crystal & symmetry & system & functional & volume [Å^3/atom] \\
\hline
tetragonal Ba₂HfGeO₆ & P4/mmm & -1% [100] uniaxial strain & DFT-PBEsol & 13.1 \\